When orthorhombic CdMgZn2Se2S2 [#35] (periodic 1/1 multilayer) is calculated with PET-MAD-S 1.6 (machine-learned potential), the atomic volume is 23.3 Å³/atom.
We ran PBE+D3(BJ) on a sheet of Ga2TeSe (two layers, parallel, Te over Se) and found that its bilayer E_bind per unit area is 0.192 J m⁻².
We ran DFT-PBE on tetragonal TiVCN [#123] and found that its electronic density of states near the Fermi level (within about 0.4 eV) is 0.532 states/eV per atom.
We ran PBE+D3(BJ) on Zn2SeS [P3m1] (2 + 2 superlattice) and found that its calculated bandgap is 1.49 eV.
We ran r2SCAN+rVV10 on 1T-SnSe2 [#164] (remark: doubtful: it includes the strain energy of another functional's geometry) and found that its formation energy per atom is -0.45 eV/atom. In experiments on it, the formation enthalpy is -0.4308 eV/atom (298 K).
We ran PBEsol+D3(BJ) on an atomically thin sheet of ordered AlTe0.5Se0.5 (remark: doubtful) and found that its electron affinity χ is 3.75 eV.
When triclinic HfGeZr2O8 [#1] (periodic 2/2 multilayer) is calculated with DFT-r2SCAN, the calculated bandgap is 4.07 eV.
We ran DFT-PBEsol on tetragonal Ta4CN2 [#119] and found that its calculated bandgap is 0.00 eV.
When tetragonal LaNi2Ge2 [#139] is calculated with vdW-DF-C09, the formation energy per atom is -0.69 eV/atom.
When monoclinic Sn2Pb2SSe3 [#6] (periodic 2/2 multilayer) is calculated with DFT-PBE, the hole effective mass mh* harmonically averaged over directions is 0.190 m0.
We ran DFT-r2SCAN on trigonal In3GaTe2SeS [#156] (periodic 1/1 multilayer) (remark: doubtful: it includes the strain energy of another functional's geometry) and found that its formation energy per atom is -0.53 eV/atom.
We ran DFT-PBEsol on monoclinic ordered NiSi0.75Ge0.25 [#6] and found that its electronic density of states near the Fermi level (within about 0.4 eV) is 0.299 states/eV per atom.
We ran LDA+SOC on a sheet of SiSSe (two layers, parallel, Se over S) (remark: doubtful: the gap is so narrow that the bands may be crossed or inverted) and found that its calculated min. direct gap is 0.998 eV.
When trigonal MnNiSTe [#156] is calculated with DFT-PBE (remark: doubtful), the magnetic moment is 0.77 μB/atom.
When a sheet of PtSe2 (two layers, parallel, Se over a deeper Se) is calculated with PBE+D3(BJ), the ionization potential (IP) is 4.80 eV.
We ran DFT (LDA) on a sheet of VS2 (remark: doubtful) and found that its E_vac − EF is 6.24 eV.
When a sheet of InSbSe2Te (two layers, turned 180°, Te over Se) is calculated with DFT-r2SCAN (remark: doubtful), the electron affinity χ is 5.78 eV.
We ran PBEsol+D3(BJ) on an atomically thin sheet of ordered In0.5Ga0.5Se and found that its calculated bandgap is 1.57 eV.
We ran DFT-PBE on orthorhombic TaVCo6 [#67] (periodic 2/2 multilayer) and found that its magnetic moment is 0.52 μB/atom.
We ran DFT (LDA) on NbTe4 [P4/mcc] (remark: doubtful: it includes the strain energy of another functional's geometry) and found that its formation energy per atom is -0.31 eV/atom.
When rhombohedral Bi2AlRuO6 [#146] (periodic 1/1 multilayer) is calculated with DFT-PBE (remark: doubtful), the electronic density of states near the Fermi level (within about 0.4 eV) is 0.365 states/eV per atom and the degree of spin polarisation around EF is -72.24 %.
We ran DFT-PBE on trigonal CoNiAsP [#156] (periodic 3/3 multilayer) and found that its calculated density is 7.024 g/cm³, its avg. NN distance rNN is 2.349 angstrom, its lattice parameter a is 3.489 angstrom, its cell length c is 15.04 angstrom, its avg. distance from As to its 6 NNs is 2.403 angstrom and its avg. distance from P to its 6 NNs is 2.344 angstrom.
When hexagonal LiTaNCl [#187] is calculated with PET-MAD-S 1.6 (machine-learned potential), the bulk elastic modulus is 76 GPa.
When tetragonal AgPb [#129] (periodic 2/2 multilayer) is calculated with DFT-PBEsol, the atomic volume is 23.2 Å³/atom.
We ran DFT-PBEsol on rock-salt CaTe [Fm-3m] and found that its lattice parameter a is 6.297 angstrom, its calculated density is 4.460 g/cm³, its avg. NN distance rNN is 3.149 angstrom and its avg. distance from Te to its 6 NNs is 3.149 angstrom. Measurements on it find a = 6.34 Å (rock-salt, 298 K) and a density of 4.33 g/cm³ (B1).
When orthorhombic Cd4SSe2Te [#47] is calculated with MACE-MPA-0 (machine-learned potential), the atomic volume is 24.3 Å³/atom.
When trigonal HfTiSe2TeS [#156] (periodic 2/2 multilayer) is calculated with r2SCAN+D3(BJ), the atomic volume is 24.0 Å³/atom.
When an atomically thin sheet of Ce2TeI2 is calculated with PBE+D3(BJ), the E_vac − EF is 3.79 eV.
We ran DFT-r2SCAN on orthorhombic PdCuSn2 [#51] and found that its electronic density of states near the Fermi level (within about 0.4 eV) is 0.369 states/eV per atom.
When monoclinic Co2PdPtNi4 [#10] (periodic 2/2 multilayer) is calculated with DFT-PBEsol, the formation energy per atom is 0.03 eV/atom.
When H2Cd2O2BrCl [P3m1] (2 + 2 superlattice) is calculated with SevenNet-l3i5 (machine-learned potential), the atomic volume is 16.6 Å³/atom.
When tetragonal Cs2SnGeBr6 [#123] (periodic 1/1 multilayer) is calculated with PET-MAD-S 1.6 (machine-learned potential), the bulk elastic modulus is 22 GPa.